Computed values

Within HSE06-D3(BJ)//r²SCAN+rVV10, MoOCl4 adsorbed on a full inhibitor layer of (dimethylamino)trimethylsilane (bound by SiMe3(NMe2) + H* → SiC3H9* + C2H7N; 2.8 per nm²), less one molecule per cell, on amorphous SiO$_2$ surface bearing 4.1 OH groups per nm² (1.45 nm² cell) (remark: not checked against measurements; one patch of a glass that a learned potential made; the slab has a lower form) is found to have a molecular adsorption energy (negative if bound) of -0.75 eV.
SiH2I2 adsorbed on a full inhibitor layer of aniline (bound by aniline → C6H6N* + ½ H2; 5.4 per nm²) on bare Cu(111) (1.48 nm² cell) was studied in optB88-vdW//r²SCAN+rVV10 (remark: not checked against measurements), where its molecular adsorption energy (negative if bound) equals -0.44 eV.